Calculated properties

We ran DFT (LDA) on the (001) face of HgNa2F4 (space group C2/m) (15.3 Å slab) and found that its ionization energy is 6.8 eV.